| formula | case | method | remark | stable charge across the gap of amorphous Si3N4 [e] |
|---|---|---|---|---|
| a Si dangling bond (backed by three N) with added H near the interface of SiO2 on Si3N4 (model 2) | 5.4 Å into the amorphous Si3N4 from interface 1 | HSE | one site in one model; shallow levels aren't counted; a lower structure may be missing | 0.00 |